Simulation summary

Task: estimate the r2SCAN+rVV10 result for monoclinic PdS₂ [C2/m] (temperature: 300 K).
Answer: median speed of the phonons responsible for heat conduction along the easiest heat-flow direction 2.5 km/s and median lifetime of phonons carrying heat along the best-conducting direction 12 ps

Q: What does DFT (r2SCAN) give for Sr2CoN2 [I4/mmm] (at 300 K)?
A: The median free path of the heat carriers is 23 nm, the median group velocity vg of the heat carriers is 2.5 km/s and the median lifetime of heat-carrying phonons is 9.5 ps.

Task: estimate the DFT (r2SCAN) result for tetragonal Pd₄Se [P-42₁c].
Answer: αV/3 at 300 K 14.6 ppm/K, average linear CTE (300–1000 K) 15.1 ppm/K, full-QHA average linear expansion coefficient α at 300 K 16.3 ppm/K, electronic contribution to the CTE 0.1 ppm/K, average Gruneisen parameter at 300 K 2.49 and (∂P/∂T)_V at 300 K 6.3 MPa/K

Task: estimate the r2SCAN+rVV10 result for hexagonal Mo₂Te₃Se [P-6m2] (temperature: 600 K).
Answer: median group velocity vg of the heat carriers in the most thermally resistive direction 1.3 km/s and median relaxation time of heat-carrying phonons along the lowest-κ direction 66 ps

Q: What does hybrid DFT (HSE06) give for the O 1s core level of SrAg2P4O12 [P4/nbm]?
A: The core-electron binding energy (CEBE) measured from the VB top is 529.44 eV.

Task: estimate the DFT (r2SCAN) result for zinc-blende BeS [F-43m].
Answer: frequency ω of the strongest infrared-active mode 564 cm-1, band strength A of the most intense IR absorption 1156 km/mol, sum of infrared (IR) band intensities 1156 km/mol and frequency of the highest polar LO mode 674 cm-1

Q: What does r2SCAN+U give for Mg6ZnCoO8 [P4/mmm] (at 300 K)?
A: The lattice heat conductivity is 25 W/m·K, the monoisotopic lattice thermal conductivity is 26 W/m·K, the lattice thermal conductivity at a grain size of 100 nm is 11 W/m·K, the phonon thermal diffusivity is 7.4 mm²/s, the constant-volume volumetric heat capacity ρc_v is 3.37 MJ/(m³ K) and the mode-heat-capacity-weighted average anharmonic linewidth as a percentage of frequency is 1.3.

Task: estimate the DFT (r2SCAN) result for monoclinic Ba₂Sb₂O₅ [P2₁/c].
Answer: rms displacement u_rms of O along [100] at T = 298 K 0.124 Å, O rms displacement from equilibrium along b, ⟨u_b²⟩^(1/2), at 298 K 0.119 Å and root mean square atomic displacement (O, ∥ c, 298 K) 0.133 Å

Task: estimate the HSE06 + SOC result for tetragonal In₂GeSe [I-42d].
Answer: Seebeck tensor component Saa at 300 K without doping -617 μV K⁻¹, Seebeck tensor component Saa at 600 K without doping -282 μV K⁻¹, Seebeck tensor component Saa at 900 K without doping -180 μV K⁻¹, thermopower S (undoped, c direction, 300 K) -612 μV K⁻¹, thermopower S (undoped, c direction, 600 K) -280 μV K⁻¹ and thermopower S (undoped, c direction, 900 K) -176 μV K⁻¹

Q: What does DFT (r2SCAN) give for NaTm(SO4)2 [P21/m]?
A: The Δa/a (%) per 1% ΔV/V is 0.27, the axial strain εb (%) at a volume strain of 1% is 0.07 and the % change in c per 1% change in cell volume is 0.68.

Q: What does r2SCAN and HSE06 give for monoclinic Gd₃Lu₁₃O₂₄ [C2]?
A: The 46 component of the elastic stiffness tensor in Voigt notation is -0.5 GPa.

Q: What does r2SCAN+U give for trigonal Ag₂FeInO₄ [P-3m1] (temperature: 600 K)?
A: The ω at 50% κph accumulation (100 nm grains) is 98 cm-1 and the ω at 90% κph accumulation (100 nm grains) is 236 cm-1.